Calculated properties

Q: What does DFT (PBE) give for a two-dimensional crystal of BiSbTe3?
A: The E_vac − E_VBM is 5.19 eV.

Task: estimate the DFT (PBE) result for a two-dimensional crystal of ZrSn3S8.
Answer: E_vac − E_VBM 6.55 eV